Si(100)(2×1)-F, one F atop each dimer atom, etch step (*Si)SiF3 + HF(g) → *SiH + SiF4(g) (HF breaking the last Si-Si back bond; once the site has reacted with 2 F2), 1.18 nm² cell | r2SCAN+rVV10 | new silicon–hydrogen bond length in the product 1.48 Å